Simulation summary

According to PBE0-D3(BJ)/SMD//B3LYP-D4, the reaction of Si(OH)F<sub>2</sub>–OSiH<sub>3</sub> (model compound for SiO<sub>2</sub>) with H<sub>3</sub>PO<sub>4</sub> and the H<sub>3</sub>O⁺ ion that cleaves the Si–O linkage in water (extra explicit H2O: 3, etchant: 1 mol/L, preassociated, mechanism: associative) (remark: this method missed its lab check; the change with temperature is unreliable) has a lg(k/s⁻¹) per bond from Eyring theory at 80 °C and c(preassociated etchant) = 1 mol/L of 3.1 and a lg(k/s⁻¹) per bond from Eyring theory at 160 °C and c(preassociated etchant) = 1 mol/L of 3.1.
According to LC-ωPBE-D3(BJ)/SMD//B3LYP-D4, Si-O cleavage by aqueous HF/CH3COOH in a Si(OH)F<sub>2</sub>-OSiH<sub>3</sub> cluster representing SiO<sub>2</sub> (extra explicit H2O: 3, etchant: 1 mol/L, preassociated, mechanism: associative) (remark: this method missed its lab check; the change with temperature is unreliable) has a lg(k/s⁻¹) per bond from Eyring theory at 80 °C and c(preassociated etchant) = 1 mol/L of 5.5.
At the PBE0-D3(BJ)/SMD//B3LYP-D4 level, the aqueous cleavage of the In-O bond of In(OH)2(H2O)-OSn(OH)3 (a cluster model of an oxide of In, Ga, Zn or Sn, such as IGZO or ITO) by F⁻ (3 further explicit waters, etchant at 1 mol/L, a path on which the metal first binds the new group) (remark: this method missed its lab check; the change with temperature is unreliable; the metal has fewer neighbors than in many solids, so may react far more easily than its film; the metal may hold too few waters; ωB97M-V's barriers on metals are below measured ones; forms with a further bridge, which can be much lower, were left out) shows a log10 of the per-bond transition state theory rate in s⁻¹ at 80 °C in 1 M etchant of 7.7.
According to ωB97M-V/C-PCM//B3LYP-D4, the cleavage of the Si-Si bond in the Si model cluster SiH(SiH<sub>3</sub>)<sub>2</sub>-SiH<sub>3</sub> by HO<sub>2</sub>⁻ in aqueous solution with retention of the anion's O-O bond (3 extra explicit H2O, [etchant] = 1 M, associative pathway) (remark: this method missed its lab check; the change with temperature is unreliable) has a log10 of the per-bond transition state theory rate in s⁻¹ at 80 °C in 1 M etchant of -0.3.
According to ωB97M-V/C-PCM//B3LYP-D4, the aqueous cleavage of the Si-N bond of Si(NHSiH3)(OH)2-NHSiH3 (a cluster model of silicon nitride) by HF with H3O⁺ (3 further explicit waters, etchant at 1 mol/L, its parts already together, associative path) (remark: this method missed its lab check; the change with temperature is unreliable; rough, as its top isn't a saddle; ωB97M-V's Si-N barriers are far below those from measured etch rates) has a lg(k/s⁻¹) per bond from Eyring theory at 80 °C and c(preassociated etchant) = 1 mol/L of 7.2.
At the DLPNO-CCSD(T)/CBS//B3LYP-D4 plus ωB97M-V/SMD solvation level, the aqueous cleavage of the Si-O bond of Si(OH)2(O⁻)-OSiH3 (a cluster model of SiO2 in an alkali) by OH⁻ (3 extra explicit H2O, [etchant] = 1 M, associative pathway) (remark: this method missed its lab check; the change with temperature is unreliable; continuum solvation is poor at so high a charge) shows a log10 of the per-bond transition state theory rate in s⁻¹ at 80 °C in 1 M etchant of 2.2.
According to LC-ωPBE-D3(BJ)/SMD//B3LYP-D4, InCl<sub>2</sub>(H<sub>2</sub>O)–NH<sub>2</sub> + H2O (aqueous In–N cleavage, InN cluster model) (extra explicit H2O: 3, medium: pure water, reaction: hydrolysis) (remark: this method missed its lab check; the change with temperature is unreliable; the metal has fewer neighbors than in many solids, so may react far more easily than its film; the metal may hold too few waters; ωB97M-V's barriers on metals are below measured ones) has a log10 of the per-bond transition state theory rate in s⁻¹ at 80 °C in pure H2O of 3.9 and a log10 of the per-bond transition state theory rate in s⁻¹ at 160 °C in pure H2O of 4.0.
At the ωB97M-V/C-PCM//B3LYP-D4 level, the aqueous cleavage of the Zn-O bond of Zn(OH)(H2O)2-OZn(OH)(H2O)2 (a cluster model of an oxide of In, Ga, Zn or Sn, such as IGZO or ITO) by Cl⁻ (3 further explicit waters, etchant at 1 mol/L, a path on which the metal first binds the new group) (remark: this method missed its lab check; the change with temperature is unreliable; the metal has fewer neighbors than in many solids, so may react far more easily than its film; the metal may hold too few waters; ωB97M-V's barriers on metals are below measured ones; forms with a further bridge, which can be much lower, were left out) shows a log10 of the per-bond transition state theory rate in s⁻¹ at 80 °C in 1 M etchant of 8.6.
At the r²SCAN-D4/SMD//B3LYP-D4 level, aqueous Si-Ge scission with HF<sub>2</sub>⁻ as the etching species (Si(GeH<sub>3</sub>)<sub>2</sub>F-GeH<sub>3</sub> cluster for SiGe) (3 extra explicit H2O, [etchant] = 1 M, associative pathway) (remark: this method missed its lab check; the change with temperature is unreliable; rough, as its top isn't a saddle; ωB97M-V's barriers for Ge and SiGe are far above those from measured etch rates) shows a log10 of the per-bond transition state theory rate in s⁻¹ at 80 °C in 1 M etchant of 2.0.
At the ωB97M-V/C-PCM//B3LYP-D4 level, the aqueous cleavage of the Ga-O bond of Ga(OH)F(H2O)-OGa(OH)2(H2O) (a cluster model of Ga2O3) by acid hydrolysis with H3O⁺ (3 further explicit waters, etchant at 1 mol/L, hydrolysis) (remark: this method missed its lab check; the change with temperature is unreliable; the metal has fewer neighbors than in many solids, so may react far more easily than its film; the metal may hold too few waters; ωB97M-V's barriers on metals are below measured ones; forms with a further bridge, which can be much lower, were left out) shows a log10 of the per-bond transition state theory rate in s⁻¹ at 80 °C in 1 M etchant of 6.3 and a log10 of the per-bond transition state theory rate in s⁻¹ at 160 °C in 1 M etchant of 5.2.
According to LC-ωPBE-D3(BJ)/SMD//B3LYP-D4, Si-Si oxidation in SiH<sub>2</sub>(SiH<sub>3</sub>)-SiH<sub>3</sub> (Si cluster model) by aqueous H<sub>2</sub>O<sub>2</sub> + HCl (concerted oxidation pathway, 3 extra explicit waters, 1 mol L⁻¹ pre-associated etchant) (remark: this method missed its lab check; the change with temperature is unreliable) has a lg(k/s⁻¹) per bond from Eyring theory at 80 °C and c(preassociated etchant) = 1 mol/L of -13.0.
According to r²SCAN-D4/SMD//B3LYP-D4, the Si–O bond-breaking reaction of the SiO<sub>2</sub> model cluster Si(OH)F<sub>2</sub>-OSiH<sub>3</sub> with AcOH in water (3 extra explicit H2O, [etchant] = 1 M, associative pathway) (remark: this method missed its lab check; the change with temperature is unreliable) has a log10 of the per-bond transition state theory rate in s⁻¹ at 80 °C in 1 M etchant of 0.8.